First-principles data

HMgOF in Pmn21
functional: LDA
calculated E_gap: 4.9 eV

YPdGe2 in Cmcm, (001) surface, 6.4 Å film
functional: r2SCAN
calculated E_gap: 0.0 eV

SrMgPdSi2 in I-4m2, (100) surface plane, 8.5 Å film
functional: HSE06
calculated E_gap: 0.0 eV

Ta2Si in Pnma, (100) surface, 13.4 Å film
functional: HSE12s
calculated E_gap: 0.0 eV
lab value: bulk Ta2Si (I4/mcm): band gap = 0 eV (metallic, no gap)

La2LuScO6 in P-6m2, (11-20) surface plane, 5.6 Å film
functional: HISS
calculated E_gap: 4.4 eV

Co3AgCu2 in P3m1, (11-20) surface plane, 3.8 Å film
functional: PBEsol
calculated E_gap: 0.0 eV

Cd5S3Te2 in Imm2, (100) surface plane, 6.5 Å film
functional: HISS
calculated E_gap: 2.9 eV
lab value: CdS0.6Te0.4 (alloy): optical gap = 1.54 eV (film, direct allowed transition, Tauc plot)

SrNiSi3 in I4mm
functional: HSE06
calculated E_gap: 0.0 eV

CdHg2Zn2Se5 in Imm2, (100) surface plane, 8.3 Å film
functional: HSE06
calculated E_gap: 1.7 eV

Ni9Ag2AuC3 in P-3m1
functional: r2SCAN
calculated E_gap: 0.0 eV

CaTlTeI in R3m, ultrathin sheet, 1 layer
functional: r2SCAN
calculated E_gap: 2.8 eV

HfNbAg in P4/nmm, (100) surface, 6.8 Å film
functional: r2SCAN
calculated E_gap: 0.0 eV